{"compound": "Zn2MnWS6", "space_group": "C2, No. 5", "method": "r²SCAN+rVV10", "total magnetic moment per atom [μB/atom]": 0.00}